Simulation summary

formula	space group	case	theory	remark	A(⁹¹Zr) principal value (smallest in magnitude) [MHz]	⁹¹Zr principal hyperfine coupling constant of intermediate magnitude [MHz]	A(⁹¹Zr) principal value (largest in magnitude) [MHz]
ordered Hf0.5Zr0.5O2	Pc	gallium–tantalum defect pair (Ga(Hf)–Ta(Hf)), polar orthorhombic phase, Hf and Zr in alternate (001) planes, charge -1, spin 1/2, about C1 symmetry, nucleus: Zr with 7 O at 2.03 to 2.29 Å, 3.44 Å from the atom with the most spin	HSE	hardly checked against measurements for such a metal; the isotropic part is numerically unsure by about 3 MHz; the isotropic part lacks core polarization	-7.42	-7.68	-8.98
monoclinic ZrO2	P21/c	Nb on Zr's site next to Sr on Zr's site, charge -2, spin 1/2, about C1 symmetry, nucleus: Zr with 7 O at 2.06 to 2.27 Å, 3.41 Å from the atom with the most spin	HSE	hardly checked against measurements for such a metal; the isotropic part is numerically unsure by about 3 MHz; the isotropic part lacks core polarization	-8.74	-9.60	-10.5
alpha-quartz silica	-	nitrogen–zirconium defect pair (N(O)–Zr(Si)), charge +2, spin 1/2, about C1 symmetry, nucleus: Zr with 6 O at 1.87 to 2.89 Å and 1 N at 2.17 Å, part of the defect, 2.17 Å from the atom with the most spin	HSE	the isotropic part is numerically unsure by about 3 MHz; the isotropic part lacks core polarization	13.2	18.6	19.6
monoclinic hafnium oxide	-	carbon–zirconium defect pair (C(O)–Zr(Hf)), charge -1, spin 1/2, on the O site with 4 Hf at a mean 2.20 Å, about C1 symmetry, nucleus: Zr with 6 O at 2.06 to 2.30 Å and 1 C at 2.18 Å, part of the defect, 2.18 Å from the atom with the most spin	HSE	this charge is never the stable one; the isotropic part is numerically unsure by about 3 MHz; the isotropic part lacks core polarization	-34.3	-37.4	-61.1
wurtzite aluminum nitride	-	zirconium replacing aluminum, charge -1, spin 1, about C3v symmetry, nucleus: Zr with 5 N at 2.14 to 2.66 Å, part of the defect and with the most spin	HSE	hardly checked against measurements for such a metal; much of the isotropic part may be the PAW potential's error; the isotropic part is numerically unsure by about 3 MHz; the orbital term is left out, and may be large; the isotropic part lacks core polarization	61.8	81.9	81.9